DFT results

Ca3CdSn2 (#164) by PBEsol → resistivity ρ at 300 K 37.6 μΩ-cm
1T-tantalum carbosulfide by PBEsol → resistivity ρ at 300 K 45.1 μΩ-cm